PW91 run on ordered K₀.₅Na₁.₅Ga₃ (space group I4mm), under 4.5 GPa finished: D(E) averaged from about 0.2 eV below to about 0.2 eV above EF = 0.056 states/eV per atom
PBE+D3(BJ) run on TiMo₂VTe₈ (space group Pm), under biaxial strain of -3.6% in the (001) plane finished: cell volume per atom = 23.2 Å³ per atom
PET-OMAD-S (machine-learned potential) run on In₃PAs₂ (space group I-4m2) finished: bulk modulus B = 56 GPa
DFT (PBE) run on Sc₃V₃Bi₂ (space group Amm2) (remark: doubtful) finished: cell volume per atom = 20.0 Å³ per atom
DFT (PBE) run on ordered PbZr₀.₅Hf₀.₅O₃ (space group P4mm), lattice fixed to that of Pb₂ZrTiO₆ finished: CBM effective mass = 0.34 mₑ
PW91 run on ordered Mo₀.₅W₀.₅Sb (space group P-3m1) finished: maximum spin magnetic moment on a single atom = 0.616 μ_B
TPSS run on Ta4NbC5 (space group R-3m), -2% uniaxial strain along [0001] finished: D(E) averaged from about 0.2 eV below to about 0.2 eV above EF = 0.350 states/eV per atom
DFT (LDA) run on FePTe3, sheet finished: D(E) averaged from about 0.2 eV below to about 0.2 eV above EF = 0.464 states/eV per atom